- MgLuCu₃Ag (space group R3m, rhombohedral), fixed MgScCu₃Ag cell: PBEsol lowest Γ-point phonon frequency excluding acoustic modes (imaginary reported as negative) 89.71 cm^-1
- NiSi (space group Pmmn, orthorhombic): HSE06 lowest Γ-point phonon frequency excluding acoustic modes (imaginary reported as negative) 184.8 cm^-1
- ordered CdSe₀.₅Te₀.₅ (space group I4̄2d, tetragonal), under 0.5 GPa: HSE06 lowest Γ-point phonon frequency excluding acoustic modes (imaginary reported as negative) 40.66 cm^-1
- wolframite-type ScTaO₄ (space group P2/c, monoclinic), biaxially strained by +1.5% in the (010) plane: HSE12s lowest Γ-point phonon frequency excluding acoustic modes (imaginary reported as negative) 120.1 cm^-1
- ordered Sn₀.₁Ge₀.₃Si₀.₆ (space group Imm2, orthorhombic): BEEF-vdW lowest Γ-point phonon frequency excluding acoustic modes (imaginary reported as negative) 50.37 cm^-1
- LiRbKSb (space group F-43m): PBEsol lowest Γ-point phonon frequency excluding acoustic modes (imaginary reported as negative) -84.35 cm^-1
- B2S3 (space group Cmc21): MACE-MPA-0 (machine-learned potential) lowest Γ-point phonon frequency excluding acoustic modes (imaginary reported as negative) 135.3 cm^-1
- ZrCo₃B (space group Pm3̄m, cubic): HSE06 lowest Γ-point phonon frequency excluding acoustic modes (imaginary reported as negative) 152.5 cm^-1
- Ag₂ZnSiTe₄ (space group I4̄, tetragonal): r2SCAN lowest Γ-point phonon frequency excluding acoustic modes (imaginary reported as negative) 28.00 cm^-1
- ordered Sc₀.₂₅Al₀.₇₅N (space group R3m, rhombohedral), (0001) in-plane biaxial strain of +1.5%, no out-of-plane cell relaxation: PBEsol lowest Γ-point phonon frequency excluding acoustic modes (imaginary reported as negative) 101.5 cm^-1, direction-averaged optical dielectric constant 5.437, mean long-wavelength refractive index 2.332, ne − no -0.056
- KLiBeTe2 (space group P3m1): r2SCAN lowest Γ-point phonon frequency excluding acoustic modes (imaginary reported as negative) 58.72 cm^-1, direction-averaged optical dielectric constant 5.064, mean long-wavelength refractive index 2.250, ne − no -0.181
- ordered ZnGa₀.₅Al₀.₅ (space group C2/m, monoclinic), under 16 GPa: HSE06 lowest Γ-point phonon frequency excluding acoustic modes (imaginary reported as negative) 99.79 cm^-1
- Ba₄PBiO (space group I4mm, tetragonal): r2SCAN lowest Γ-point phonon frequency excluding acoustic modes (imaginary reported as negative) 30.89 cm^-1
- Ba₂LuPO₆ (space group Fm3̄m, cubic): HISS+SOC lowest Γ-point phonon frequency excluding acoustic modes (imaginary reported as negative) 144.4 cm^-1
- CsKBr2 (space group R-3m): r2SCAN lowest Γ-point phonon frequency excluding acoustic modes (imaginary reported as negative) 61.16 cm^-1
- ZnCd2Al3Bi3Te3 (space group Cm): r2SCAN lowest Γ-point phonon frequency excluding acoustic modes (imaginary reported as negative) 34.28 cm^-1
- D022 TaNi3 (space group I4/mmm), -3.6% biaxial strain in the (001) plane: HSE06 lowest Γ-point phonon frequency excluding acoustic modes (imaginary reported as negative) 151.8 cm^-1
- SrRh₂B₂N (space group I4/mmm, tetragonal): HSE06 lowest Γ-point phonon frequency excluding acoustic modes (imaginary reported as negative) 125.8 cm^-1
- TaNb2Sb3 (space group Imm2), at 3 GPa: MACE-MPA-0 (machine-learned potential) lowest Γ-point phonon frequency excluding acoustic modes (imaginary reported as negative) 45.63 cm^-1
- NbSi4C5 (space group P3m1): HSE06 lowest Γ-point phonon frequency excluding acoustic modes (imaginary reported as negative) -306.2 cm^-1
- ordered In₀.₂₅Al₀.₇₅Sb (space group Cm, monoclinic): r2SCAN lowest Γ-point phonon frequency excluding acoustic modes (imaginary reported as negative) 43.35 cm^-1
- ordered Ga₀.₆Al₀.₄N (space group I4̄m2, tetragonal), under 4 GPa: PBEsol lowest Γ-point phonon frequency excluding acoustic modes (imaginary reported as negative) 138.3 cm^-1, Tr(κL)/3 at 300 K 107.4 W/mK, κL (⊥ c, 300 K) 128.4 W/mK, isotropic average of the lattice thermal conductivity tensor at 300 K in the absence of isotopic disorder 117.7 W/mK [expt.: Ga0.6Al0.4N (alloy, P63mc): thermal conductivity = 25 W/(m K) (300 K, 0.7 um thick HVPE film on sapphire, 3-omega)]
- wurtzite InSb, shear strain of +1.8% between the [11̄00] and [0001] directions: r2SCAN lowest Γ-point phonon frequency excluding acoustic modes (imaginary reported as negative) 31.53 cm^-1
- Ni3Cu (space group P4/mmm): r2SCAN lowest Γ-point phonon frequency excluding acoustic modes (imaginary reported as negative) 148.6 cm^-1
- MgHg₃TeSe₃ (space group Cm, monoclinic): r2SCAN lowest Γ-point phonon frequency excluding acoustic modes (imaginary reported as negative) 18.49 cm^-1
- Ga₂Al₂As₃Sb (space group C2, monoclinic), (001) in-plane biaxial strain of -3%, no out-of-plane cell relaxation: PET-OMAD-S+D3(BJ) (machine-learned potential) lowest Γ-point phonon frequency excluding acoustic modes (imaginary reported as negative) 52.10 cm^-1
- Ba2MgCdAu4Zn4 (space group C2/m): r2SCAN lowest Γ-point phonon frequency excluding acoustic modes (imaginary reported as negative) 43.52 cm^-1
- IrRhZnAl (space group F4̄3m, cubic), biaxially strained by -0.8% in the (110) plane: SevenNet-l3i5 (machine-learned potential) lowest Γ-point phonon frequency excluding acoustic modes (imaginary reported as negative) 151.9 cm^-1
- TaO₂ (space group P4₂/mnm, tetragonal), fixed VO₂ cell: HSE06 lowest Γ-point phonon frequency excluding acoustic modes (imaginary reported as negative) -260.1 cm^-1
- Ti₅Ga (space group Cmmm, orthorhombic): PBEsol lowest Γ-point phonon frequency excluding acoustic modes (imaginary reported as negative) 153.2 cm^-1
- ScCdNi₄ (space group F4̄3m, cubic): MACE-MPA-0 (machine-learned potential) lowest Γ-point phonon frequency excluding acoustic modes (imaginary reported as negative) 114.3 cm^-1
- Ba4Cu2AsP (space group P2/m): PET-MAD-S 1.6 (machine-learned potential) lowest Γ-point phonon frequency excluding acoustic modes (imaginary reported as negative) 32.67 cm^-1, Tr(κL)/3 at 300 K 1.378 W/mK, isotropic average of the lattice thermal conductivity tensor at 300 K in the absence of isotopic disorder 1.384 W/mK